{"formula": "BaCaMgP₂", "sg": "Cmc2₁, orthorhombic", "xc": "r2SCAN+rVV10", "theoretical E_g of the non-polar reference phase [eV]": 0.34}
{"formula": "KAl2(PO4)2F·4H2O", "sg": "Pba2", "xc": "r2SCAN+rVV10", "theoretical E_g of the non-polar reference phase [eV]": 5.21}
{"formula": "La₁₀Bi₈O₂₇", "sg": "P1, triclinic", "xc": "r2SCAN", "theoretical E_g of the non-polar reference phase [eV]": 1.54}
{"formula": "NbO2F", "sg": "Cc", "xc": "r2SCAN", "theoretical E_g of the non-polar reference phase [eV]": 2.36}
{"formula": "AlCrV₂O₆", "sg": "R3, rhombohedral", "xc": "r2SCAN+U", "theoretical E_g of the non-polar reference phase [eV]": 1.32}
{"formula": "CsAlSiO4", "sg": "Pna21", "xc": "r2SCAN", "theoretical E_g of the non-polar reference phase [eV]": 5.30}
{"formula": "Y₄MgSe₇", "sg": "Cm, monoclinic", "xc": "r2SCAN+rVV10", "theoretical E_g of the non-polar reference phase [eV]": 0.91}
{"formula": "La3FeO6", "sg": "Cmc21", "xc": "r2SCAN+U", "theoretical E_g of the non-polar reference phase [eV]": 0.98}